Simulation summary

According to RPBE at r2SCAN's lattice, the (Al_Si + Fᵢ) complex in 4H-carborundum (4H polytype, charge 0, Cs symmetry, local vibrational mode: the 3rd highest of 4, mostly of atoms other than the defect's F and Al, in a phonon gap) (remark: its lab check passed, but had no case like this) has a harmonic wavenumber of 697 cm-1.
According to GGA-PBEsol, the band of the bend of OH bonded to Si (mixed with the Si-O stretch of OH bonded to Si; the lower in wavenumber of 2 such; 3 modes per cell) at the reacting site before the step O-H* + Si(nPr)Cl3 → O-Si(nPr)Cl2* + HCl on alpha-cristobalite SiO₂ (101) surface carrying 4.9 × 10¹⁴ single silanols/cm² (1.6 nm² cell) (remark: such values missed their lab check in r2SCAN+rVV10) has a harmonic wavenumber (intensity-weighted mean) of 911 cm-1.
According to ωB97X-D3(BJ), gaseous PH(OH)⁻ (singlet, anion of: hydrido(hydroxo)phosphorus) has a harmonic wavenumber (mode 1 of 6 in ascending order) of 417 cm-1, a harmonic wavenumber (mode 2 of 6 in ascending order) of 667 cm-1, a harmonic wavenumber (mode 3 of 6 in ascending order) of 918 cm-1, a harmonic wavenumber (mode 4 of 6 in ascending order) of 1007 cm-1, a harmonic wavenumber (mode 5 of 6 in ascending order) of 2242 cm-1 and a harmonic wavenumber (mode 6 of 6 in ascending order) of 3908 cm-1.
At the RPBE at r2SCAN's lattice level, the (Hf_Si + Si_N) complex in beta-trisilicon tetranitride in #176 (charge +3, Cs symmetry, local vibrational mode: the highest of 3 found about its light atoms, mainly a stretch of N-Si) (remark: further local modes may be missing; may lie within the host's longitudinal optical band) shows a harmonic wavenumber of 1141 cm-1.
According to r²SCAN, the (Au_Si + Hᵢ) complex in elemental silicon-I (charge -1, C1 but nearly Cs symmetry, local vibrational mode: the only one, mainly a stretch of Au-H) has a harmonic wavenumber of 1923 cm-1, a harmonic wavenumber (64-site cell, one k-point) of 1929 cm-1 and a harmonic wavenumber (D in place of the defect's H) of 1363 cm-1.
At the GGA-PBEsol level, the band of the up-and-down vibration of H bonded to three W (mixed with the in-plane vibration of H bonded to three W; one mode per cell) at the reacting site before the step Cl* + H* → HCl (earlier: HCl dissociates at a bond to H) on bare W(110) (1.1 nm² cell) (remark: such values missed their lab check in r2SCAN+rVV10) shows a harmonic wavenumber of 1225 cm-1.
According to PBEsol at r2SCAN's lattice, the (Ba_Hf + Hᵢ) complex in baddeleyite-type hafnium(IV) oxide (charge -3, C1 symmetry, local vibrational mode: the 2nd highest of 3) (remark: may depend on the cell's size and k-points) has a harmonic wavenumber of 1237 cm-1.
At the rev-vdW-DF2 level, the band of the O-H stretch of OH bonded to two Sr (4 modes per cell) on hydroxylated tetragonal SrTiO3(001), SrO-ended, with 3.3 OH that bridge two Sr and 3.3 lattice OH per nm² (1.2 nm² cell) (remark: such values missed their lab check in r2SCAN+rVV10; the real surface's full reconstruction is left out) shows a harmonic wavenumber (intensity-weighted mean) of 3721 cm-1.
At the r2SCAN+rVV10 level, the band of the C-H stretch of CH3 bonded to Ru and Si (the 2nd highest in wavenumber of 3 such; one mode per cell) at the reacting site before the step Cl* + SiMe3* → SiMe3Cl (earlier: SiMe3Cl dissociates at its bond to Cl) on adsorbate-free Ru(0001) (1.0 nm² cell) (remark: such values missed their lab check in r2SCAN+rVV10) shows a harmonic wavenumber of 2652 cm-1, an anharmonic wavenumber (Morse estimate) of 2521 cm-1 and a harmonic wavenumber with D in place of H of 1936 cm-1.
According to r²SCAN, the (N_O + Si_Ga) complex in indium gallium zinc oxide in #10 (Ga and Zn ordered in rows, charge +1, C1 symmetry, local vibrational mode: the 3rd highest of 4) (remark: its lab check passed, but had no case like this) has a harmonic wavenumber of 785 cm-1, a harmonic wavenumber (³⁰Si in place of ²⁸Si at the defect's Si) of 784 cm-1 and a harmonic wavenumber (¹⁵N in place of ¹⁴N at the defect's N) of 779 cm-1.
At the r2SCAN+rVV10 level, the band of the symmetric Hf-Cl stretch of Cl bonded to Hf (one mode per cell) at the reacting site after the step C-H* + HfCl4 → C-HfCl3* + HCl on diamond(111) with 1 ML of H (one on each surface C atom) (0.9 nm² cell) (remark: the product may have lower forms; less sure, as it couples to atoms that were held) shows a harmonic wavenumber of 377 cm-1.
At the ωB97X-D3(BJ) level, gaseous TiOCl2⁻ (doublet, anion of: dichlorooxotitanium) shows a harmonic wavenumber (mode 1 of 6 in ascending order) of 99 cm-1, a harmonic wavenumber (mode 2 of 6 in ascending order) of 116 cm-1, a harmonic wavenumber (mode 3 of 6 in ascending order) of 190 cm-1, a harmonic wavenumber (mode 4 of 6 in ascending order) of 307 cm-1, a harmonic wavenumber (mode 5 of 6 in ascending order) of 412 cm-1 and a harmonic wavenumber (mode 6 of 6 in ascending order) of 1014 cm-1.
According to ωB97X-D3(BJ), gaseous GaFCl⁻ (singlet, anion of: chlorofluorogallium) has a harmonic wavenumber (mode 1 of 3 in ascending order) of 155 cm-1, a harmonic wavenumber (mode 2 of 3 in ascending order) of 248 cm-1 and a harmonic wavenumber (mode 3 of 3 in ascending order) of 506 cm-1.
According to HSE06 at r2SCAN's lattice, B on Si's site next to interstitial H in Si2N2O in Cmc21 (charge 0, C1 symmetry, local vibrational mode: the highest of 2, mainly a stretch of O-H) has a harmonic wavenumber of 3867 cm-1.
According to ωB97X-D3(BJ), gaseous CoF2Cl⁺ (sextet, cation of: chlorodifluorocobalt) (remark: a ground state's spin is unsure) has a harmonic wavenumber (mode 1 of 6 in ascending order) of 80 cm-1, a harmonic wavenumber (mode 2 of 6 in ascending order) of 89 cm-1, a harmonic wavenumber (mode 3 of 6 in ascending order) of 136 cm-1, a harmonic wavenumber (mode 4 of 6 in ascending order) of 266 cm-1, a harmonic wavenumber (mode 5 of 6 in ascending order) of 726 cm-1 and a harmonic wavenumber (mode 6 of 6 in ascending order) of 874 cm-1.
According to ωB97X-D3(BJ), gaseous Co(NO)⁺ (doublet, cation of: nitrosylcobalt) has a harmonic wavenumber (mode 1 of 4 in ascending order) of 111 cm-1, a harmonic wavenumber (mode 2 of 4 in ascending order) of 250 cm-1, a harmonic wavenumber (mode 3 of 4 in ascending order) of 372 cm-1 and a harmonic wavenumber (mode 4 of 4 in ascending order) of 2083 cm-1.
According to r2SCAN+rVV10, a gain peak (mostly the rock of CH3 bonded to N; the lower in wavenumber of 2 such) in the infrared difference spectrum (after less before, reacting groups only, field normal to the surface, 20 cm-1 line width) of the step O-H* + Hf(NMe2)4 → O-Hf(NMe2)3* + HNMe2 on OH/H-terminated Ge(100)-(2×1) (one of each per dimer, all OH on the same side of the dimer row) (1.3 nm² cell) (remark: the product may have lower forms) has a harmonic wavenumber of 1079 cm-1.
At the r2SCAN+rVV10 level, the band of the up-and-down vibration of H bonded to three Mo (mixed with the in-plane vibration of H bonded to three Mo; one mode per cell) at the reacting site before the step Br* + H* → HBr (earlier: HBr dissociates at a bond to H) on adsorbate-free Mo(110) (1.1 nm² cell) (remark: such values missed their lab check in r2SCAN+rVV10) shows a harmonic wavenumber of 1181 cm-1 and a harmonic wavenumber with D in place of H of 835 cm-1.
At the rev-vdW-DF2 level, the band of the O-H stretch of hydrogen-bonded OH2 bonded to Al (the 3rd highest in wavenumber of 6 such; one mode per cell) on AlN(0001), with OH on three in four of the top Al atoms and H2O on the rest (1.0 nm² cell) (remark: the slab has an unscreened polarization field) shows a harmonic wavenumber of 2825 cm-1.
According to PBEsol at r2SCAN's lattice, the (Cu_Zn + F_O) complex in B4 zinc monoxide (charge +1, Cs symmetry, local vibrational mode: the 2nd highest of 2, in a phonon gap) (remark: its lab check passed, but had no case like this) has a harmonic wavenumber of 280 cm-1.
According to rev-vdW-DF2, the band of the O-H stretch of weakly hydrogen-bonded OH bonded to Hf and three Mg (2 modes per cell) at the reacting site after the step O-H* + HfCl4 → O-HfCl3* + HCl on hydroxylated MgO(111), with 13.1 bridging OH per nm² (0.9 nm² cell) (remark: such values missed their lab check in r2SCAN+rVV10; the product may have lower forms) has a harmonic wavenumber (intensity-weighted mean) of 3552 cm-1.
At the RPBE at r2SCAN's lattice level, the (B_Ga + Zn_Ga) complex in wurtzite gallium mononitride (charge -1, C1 symmetry, local vibrational mode: the highest of 8) shows a harmonic wavenumber of 800 cm-1.
At the ωB97X-D3(BJ) level, gaseous PdF3⁻ (singlet, anion of: palladium trifluoride) shows a harmonic wavenumber (mode 1 of 6 in ascending order) of 168 cm-1, a harmonic wavenumber (mode 2 of 6 in ascending order) of 201 cm-1, a harmonic wavenumber (mode 3 of 6 in ascending order) of 202 cm-1, a harmonic wavenumber (mode 4 of 6 in ascending order) of 484 cm-1, a harmonic wavenumber (mode 5 of 6 in ascending order) of 537 cm-1 and a harmonic wavenumber (mode 6 of 6 in ascending order) of 540 cm-1.
At the ωB97X-D3(BJ) level, gaseous MnI3⁻ (sextet, anion of: manganese triiodide) shows a harmonic wavenumber (mode 1 of 6 in ascending order) of 41 cm-1, a harmonic wavenumber (mode 2 of 6 in ascending order) of 43 cm-1, a harmonic wavenumber (mode 3 of 6 in ascending order) of 78 cm-1, a harmonic wavenumber (mode 4 of 6 in ascending order) of 133 cm-1, a harmonic wavenumber (mode 5 of 6 in ascending order) of 260 cm-1 and a harmonic wavenumber (mode 6 of 6 in ascending order) of 261 cm-1.